DFT results

crystal  symmetry  system  theory  remark  net moment [μB per atom]  measured
FeSi  P6/mmm  -  TM  -  0.61  FeSi (phase not stated): saturation moment per atom 0.1 μB (5 K, disordered alloy, per Fe atom, magnetisation measurements)
orthorhombic Ba1 Ni1 O5 Yb2  Immm  +0.75% uniaxial strain along [001]  PBEsol+SOC  4f moments left out  0.16  -
monoclinic Hf2 Mn1 S4  C2/m  -  mTASK  -  0.57  -
tetragonal As1 Mn1 W1  P4/nmm  -  LDA  not the ground state  0.82  -